Computed values

calcium nickel fluoride (CaNiF6) (R-3, no. 148) was studied in r²SCAN (remark: doubtful), where its electron band mass equals 4.65 m_e.
C2H6N10O2 (P-1) was studied in r2SCAN+D3(BJ) (remark: doubtful: two programs disagree under rVV10), where its electron band mass equals 4.51 m_e.
Sr2Ca4SeTe5 (C2/m, no. 12) (+2% uniaxial strain along [010], other dimensions held) was studied in PBEsol (remark: doubtful), where its electron band mass equals 0.35 m_e.
Within HSE06, Be2BO3H (R-3c, no. 167) (+1.5% biaxial strain in the (0001) plane) is found to have an electron band mass of 1.31 m_e.
C20H8S2 (P21/c, no. 14) (at 4 GPa) was studied in rVV10, where its electron band mass equals 2.73 m_e.
Na2Mg2AsP (P-4m2) was studied in vdW-DF-C09, where its electron band mass equals 0.12 m_e.
ZrGeO4 (I41/amd) was studied in LDA, where its electron band mass equals 0.59 m_e.
Ag3InP2O8 (C2/m, no. 12) (+3% biaxial strain in the (001) plane, other dimensions held) was studied in PBEsol, where its electron band mass equals 0.43 m_e.